With DFT-r2SCAN, we obtain for the (100) face of magnesium selenite (MgSeO3) (Pnma) (t_film = 5.9 Å) a computed energy band gap of 3.9 eV.
Calculations on La3B2N4(100) (Immm) (t_film = 5.4 Å) with DFT-HSE06 yield a computed energy band gap of 0.0 eV.
With MS-B86bl, we obtain for Sn3S2SeTe3 (R3) a computed energy band gap of 0.0 eV.
Calculations on LuCo2Ge2(100) (I4/mmm) (t_film = 5.8 Å) with HISS yield a computed energy band gap of 0.0 eV.